| Crystal | Space group | System | Method | Remark | Result |
|---|---|---|---|---|---|
| hafnium silver sulfide (Hf<sub>2</sub>AgS<sub>4</sub>) | Fd-3m | - | PBEsol | - | density of states within about 0.4 eV of the Fermi energy 0.373 states/eV per atom; VRH shear modulus G 21.73 GPa; isotropic Young's modulus in the Voigt–Reuss–Hill (VRH) scheme 60.44 GPa; elastic stiffness c11 115.0 GPa; elastic stiffness c12 80.89 GPa; elastic stiffness c44 25.57 GPa |
| Hf3TaS7Se | P3m1 | neutral S vacancy (site 4 of 7), 36-atom cell | r2SCAN-L | - | density of states within about 0.4 eV of the Fermi energy 0.217 states/eV per atom |
| Sc<sub>2</sub>SeS | R3m | neutral Va<sub>Sc</sub> (site 2 of 2), supercell size: 52 atoms | r2SCAN+D3(BJ) | doubtful: the average over energy may be far from the value at the Fermi level itself, and can even change the other way | density of states within about 0.4 eV of the Fermi energy 0.325 states/eV per atom |
| intermetallic TiPtNiZn | I-4m2 | neutral Va<sub>Pt</sub>, supercell size: 32 atoms | PBEsol | doubtful: the average over energy may be far from the value at the Fermi level itself, and can even change the other way | density of states within about 0.4 eV of the Fermi energy 0.571 states/eV per atom |
| intermetallic Sr<sub>2</sub>Au<sub>4</sub>Zn<sub>3</sub>Ga | P-4m2 | - | vdW-DF3-opt2 | - | density of states within about 0.4 eV of the Fermi energy 0.424 states/eV per atom |
| Ca6InO8 | Fm-3m | - | r2SCAN | - | density of states within about 0.4 eV of the Fermi energy 0.612 states/eV per atom |
| scandium phosphide (Sc<sub>7</sub>P<sub>3</sub>) | P6<sub>3</sub>mc | neutral Sc<sub>i</sub>, supercell size: 40 atoms | WC | - | density of states within about 0.4 eV of the Fermi energy 1.020 states/eV per atom |
| intermetallic Ca<sub>5</sub>Au<sub>4</sub>In | P4/mmm | - | PBEsol | - | density of states within about 0.4 eV of the Fermi energy 0.555 states/eV per atom |
| yttrium iridium silicide (YIrSi) | Pnma | - | HSE06 | - | density of states within about 0.4 eV of the Fermi energy 0.259 states/eV per atom |
| Ti<sub>2</sub>PSb | P6<sub>3</sub>/mmc | Cd<sub>Sb</sub>, 12.5% Cd substitution | PBEsol | - | density of states within about 0.4 eV of the Fermi energy 0.546 states/eV per atom |
| hafnium niobium molybdenum carbide (Hf<sub>3</sub>Nb<sub>2</sub>Mo<sub>3</sub>C<sub>4</sub>) | P3m1 | W<sub>Mo</sub> (site 2 of 3), 1 of 12 replaced | r2SCAN | - | density of states within about 0.4 eV of the Fermi energy 0.656 states/eV per atom |
| Hf<sub>6</sub>N<sub>2</sub>O | P-31m | P<sub>N</sub>, 1 of 6 replaced | r2SCAN+D3(BJ)-ATM+SOC | - | density of states within about 0.4 eV of the Fermi energy 0.572 states/eV per atom |
| intermetallic ScGaAl | P-6m2 | Hf<sub>Sc</sub>, 1 of 12 replaced | SOGGA | - | density of states within about 0.4 eV of the Fermi energy 0.352 states/eV per atom |
| Ta6Mo5Co | Immm | - | WC | - | density of states within about 0.4 eV of the Fermi energy 0.648 states/eV per atom |
| Co6Pd | R-3m | Ni substituting for Co (site 1 of 3), 16.7% Ni | PBEsol | - | density of states within about 0.4 eV of the Fermi energy 1.114 states/eV per atom; spin polarisation near the Fermi level -65.29 %; total spin magnetic moment of the cell 9.295 μB; largest local magnetic moment (spin contribution) 1.796 μB |
| titanium tungsten palladium germanide (Ti<sub>2</sub>WPd<sub>3</sub>Ge<sub>3</sub>) | Amm2 | neutral Va<sub>Ge</sub> (next to 6 Pd, 2 Ti and 1 W), supercell size: 36 atoms | PBEsol | - | density of states within about 0.4 eV of the Fermi energy 0.720 states/eV per atom |